Calculated properties

Al2Cu3Co2 in No. 12 | r²SCAN | cell volume per atom: 11.6 Å³ per atom
Zr5Te3S in No. 8 | PET-OMat-S (machine-learned potential) | cell volume per atom: 24.1 Å³ per atom
SnHf6C in No. 148 | PET-OMAD-S (machine-learned potential) | cell volume per atom: 19.6 Å³ per atom
IrFe5 in No. 123 | r²SCAN+rVV10 | cell volume per atom: 12.2 Å³ per atom
TiS2I2 in No. 12 | PET-OMat-S+D3(BJ) (machine-learned potential) | cell volume per atom: 27.2 Å³ per atom
TiAg2MgSe4 in No. 82 | r²SCAN | cell volume per atom: 26.1 Å³ per atom
NiBaSi in No. 129 | GGA-PBEsol | cell volume per atom: 25.8 Å³ per atom
Pd5Ag3Pt2Nb2 in No. 8 | HSE | cell volume per atom: 15.8 Å³ per atom
GaAl3Ge4O14 in No. 1 | SevenNet-l3i5 (machine-learned potential) | cell volume per atom: 12.1 Å³ per atom
La4Te3S in R-3m | GGA-PBEsol | cell volume per atom: 30.4 Å³ per atom
Sn8Au5Ag3 in No. 12 | GGA-PBEsol | cell volume per atom: 22.5 Å³ per atom
MoIr6Ga in P4/mmm | r²SCAN | cell volume per atom: 14.3 Å³ per atom
La2RhAs2 in P63/mmc | PET-MAD-S 1.6 (machine-learned potential) | cell volume per atom: 24.5 Å³ per atom
Ga3ZnY4 in No. 44 | PET-OMAD-S (machine-learned potential) | cell volume per atom: 23.1 Å³ per atom
Ga3InPSb3 in No. 1 | PET-OMAD-S (machine-learned potential) | cell volume per atom: 27.6 Å³ per atom
Mo6Ta5Zr in No. 71 | GGA-PBEsol | cell volume per atom: 16.5 Å³ per atom